Computed values

[PBE0-1/3] Ba3AsPS8 in P3m1, No. 156 (remark: doubtful: it includes the strain energy of another functional's geometry): mixing energy relative to Ba3P2S8 and Ba3As2S8 in the P-3m1 structure = 1.963 meV/atom